DFT-LDA gives the (11-20) surface of rhombohedral CoCu (R-3m, no. 166) (8.6 Å thick film) a density of states within about 0.2 eV of the Fermi level of 1.091 states/eV per atom, a spin polarisation near the Fermi level of -66.46 % and a largest spin moment on one atom of 1.719 μB. DFT (PBE) predicts that the (11-20) surface of hexagonal SrAu2 (P6/mmm, no. 191) (12.0 Å thick film) has a density of states within about 0.2 eV of the Fermi level of 0.289 states/eV per atom. revPBE gives the (11-20) surface of rhombohedral CoNiSi4 (R-3m, no. 166) (5.7 Å thick film) (remark: doubtful) a density of states within about 0.2 eV of the Fermi level of 0.603 states/eV per atom. PBE+D3(BJ) gives a sheet of VOCl (Pmmn) (1 layer) a density of states within about 0.2 eV of the Fermi level of 0.749 states/eV per atom, a spin polarisation near the Fermi level of 100 % and a largest spin moment on one atom of 1.494 μB. PBE+D3(BJ) gives a sheet of NbW2S5Se (Cm) (1 layer) a density of states within about 0.2 eV of the Fermi level of 0.387 states/eV per atom. DFT (PBEsol) predicts that the (110) surface of cubic NbC (F-43m, no. 216) (10.2 Å thick film) has a density of states within about 0.2 eV of the Fermi level of 0.482 states/eV per atom. DFT (PBEsol) predicts that the (100) surface of TiCoSi (Pnma) (12.2 Å film) has a density of states within about 0.2 eV of the Fermi level of 0.968 states/eV per atom. PBE+SOC predicts that the (001) surface of rock-salt HfC (9.3 Å thick film) has a density of states within about 0.2 eV of the Fermi level of 0.170 states/eV per atom.